DFT results

r2SCAN+rVV10 gives SiHCl3 (No. 62) a heat of formation of -1.1 eV/atom.
DFT (PBE) gives Co4AlSi3 (R3) an average volume per atom of 11 Å³/atom.
hybrid DFT (HSE06) gives CsCrO2 (I-4) a calculated band-gap energy of 0.6 eV.
DFT (r2SCAN) gives CoPtBe2 (Fm-3m) a largest atomic magnetic moment of 1.00 μB, a saturation magnetization of 0.00 T, a Fermi-level spin polarization magnitude of 0.0 % and a FM stabilisation energy against the most favourable competing order of -45 meV per magnetic atom.
DFT (PBE) predicts that PrB2 (No. 191) has a heat of formation of -0.2 eV/atom.
DFT (r2SCAN) predicts that Mn3CuP2 (No. 115) has a heat of formation of -0.4 eV/atom.
r2SCAN+U predicts that CsTlMnCl6 (No. 216) has a mass density of 3.69 g/cm3 and an energy relative to competing phases of 85 meV per atom.
hybrid DFT (HSE06) predicts that La2NiH6 (No. 156) has a calculated band-gap energy of 1.6 eV.
r2SCAN+U predicts that β-B2O3 (Cmc21) has a shear elastic modulus of 171 GPa and a Young's modulus of 386 GPa. Experimentally, B2O3 (amorphous) has a shear modulus of 7 GPa and a Young's modulus of 17 GPa.
hybrid DFT (HSE06) gives Ba3Ir(CN)3 (No. 167) a calculated band-gap energy of 0.1 eV.
a learned potential, on a structure that the potential relaxed and DFT didn't gives TlCuC2N2 (No. 12) a V_MLIP (MLIP-relaxed geometry, not DFT-relaxed) of 18.55 Å³/atom, a MLIP formation energy (MLIP-relaxed structure, no DFT relaxation) of 0.335 eV/atom and a ΔE_MLIP vs. competing phases (MLIP-relaxed, not DFT-relaxed) of 350 meV per atom.
DFT (r2SCAN) predicts that Hg3AsS4F (No. 186) has a heat of formation of -0.4 eV/atom.
r2SCAN+U predicts that KNiPt3O8 (No. 166) has a total magnetic moment per atom of 0.1 Bohr magnetons per atom.
DFT (r2SCAN) predicts that Mn3Ni2PdAs3 (No. 119) has an average volume per atom of 16 Å³/atom.
DFT (r2SCAN) gives LaMnFeSi2 (No. 119) a mass density of 5.74 g/cm3, an energy relative to competing phases of 24 meV per atom, a cohesive energy of the solid of 4.78 eV/atom and a total DOS at the Fermi energy of 0.20 per eV per atom.
r2SCAN+rVV10 gives Li2MnI6 (No. 148) a largest atomic magnetic moment of 3.58 μB, a saturation magnetization of 0.12 T and a FM stabilisation energy against the most favourable competing order of 7 meV per magnetic atom.
r2SCAN+rVV10 predicts that (H3O)2MnF6 (P321) has a mass density of 2.71 g/cm3, an energy relative to competing phases of -10 meV per atom and a cohesive energy of the solid of 3.71 eV/atom.
hybrid DFT (HSE06) gives CaLaNS (No. 62) a calculated minimum vertical gap between the valence and conduction bands of 2.17 eV.
hybrid DFT (HSE06) gives NiZrS2 (No. 10) a calculated band-gap energy of 0.0 eV.
hybrid DFT (HSE06) gives SbPO4 (No. 11) a calculated minimum vertical gap between the valence and conduction bands of 5.82 eV.
r2SCAN+rVV10 predicts that ordered Sr0.75Ca0.25S (No. 166) has an average volume per atom of 26 Å³/atom.
DFT (r2SCAN) gives Fe3Pt (No. 194) an energy relative to competing phases of 91 meV per atom and a total DOS at the Fermi energy of 0.72 per eV per atom.
DFT (PBE) predicts that LiCrVF6 (R3) has a largest atomic magnetic moment of 2.70 μB, a saturation magnetization of 0.65 T and a FM stabilisation energy against the most favourable competing order of 17.2 meV per magnetic atom.
r2SCAN+rVV10 predicts that MnNiP2 (No. 11) has a largest atomic magnetic moment of 1.55 μB, a saturation magnetization of 0.00 T, a Fermi-level spin polarization magnitude of 0.0 % and a FM stabilisation energy against the most favourable competing order of -25 meV per magnetic atom.
r2SCAN+rVV10 gives BPS3 (No. 198) a mass density of 1.73 g/cm3 and a cohesive energy of the solid of 4.13 eV/atom.
a learned potential, on a structure that the potential relaxed and DFT didn't gives Rb9Mn2O2F9 (No. 139) a V_MLIP (MLIP-relaxed geometry, not DFT-relaxed) of 20.89 Å³/atom, a MLIP formation energy (MLIP-relaxed structure, no DFT relaxation) of -2.656 eV/atom and a ΔE_MLIP vs. competing phases (MLIP-relaxed, not DFT-relaxed) of 71 meV per atom.
optB88-vdW predicts that As2Se2S (Cmc21) has a mass density of 4.19 g/cm3.
DFT (r2SCAN) gives LaWN3 (No. 62) a heat of formation of -1.2 eV/atom.
DFT (r2SCAN) gives ZrNi4B (R3m) a heat of formation of -0.4 eV/atom.
DFT (r2SCAN) predicts that Mn2V3O8 (R-3m) (remark: the magnetic order is undecided) has a largest atomic magnetic moment of 3.80 μB, a saturation magnetization of 0.00 T and a FM stabilisation energy against the most favourable competing order of -11 meV per magnetic atom.
G0W0 with spin-orbit coupling gives Pb2Hg4CdF10 (No. 139) a calculated band-gap energy of 4.0 eV.
r2SCAN+rVV10 gives TlCu2Br3 (No. 9) an average volume per atom of 26 Å³/atom.